Simulation summary

compound & space group & case & method & result \\
\hline
NbWTe4 & P-6m2 & neutral Nb interstitial, 24-atom cell & rev-vdW-DF2 & mean density of states in a window of roughly ±0.4 eV centred on EF 0.503 states/eV per atom \\
LaYNb2O8 & C2 & - & GGA-PBE & V/N 13.5 Å³/atom \\
Al2AsP & P3m1 & (11-20)-oriented surface, 11.9 Å thick & HSE06@PBE & calculated lowest direct bandgap 2.371 eV \\
fergusonite yttrium niobate & - & - & r²SCAN & separation of the closest pair of atoms 1.854 Å \\
Mg4SeTe3 & P-4m2 & As-on-Se substitution, site fraction 1/4 & HSE06@PBE & calculated largest energy gap near the Fermi level 1.786 eV; calculated E_gap (HOMO-LUMO) 1.032 eV; net magnetic moment of the simulation cell (spin only) 1 Bohr magnetons; highest spin magnetic moment among all atomic sites 0.212 Bohr magnetons \\
Nb4InC3 & P63/mmc & Zr substituting for Nb (6-fold site), 12.5% Zr & LDA & mean density of states in a window of roughly ±0.4 eV centred on EF 0.265 states/eV per atom \\
VSnS4 & P2/m & sheet, 3 layers & PBE+D3(BJ) & mean density of states in a window of roughly ±0.2 eV centred on EF 0.397 states/eV per atom; spin polarization near the Fermi level 67.21 %; highest spin magnetic moment among all atomic sites 0.713 Bohr magnetons \\
Ag3Cd & P63/mmc & (0001)-oriented surface, 4.8 Å thick & GGA-PBEsol & average nearest-neighbor distance ⟨dNN⟩ 2.871 Å; z_max − z_min of the slab's atomic positions 2.515 Å; separation of the closest pair of atoms 2.863 Å \\